Calculations on rhombohedral Ag$_{2}$Mn$_{2}$NiO$_{6}$ [R3] with DFT-PBEsol yield an average electron effective mass of 1.25 m_0.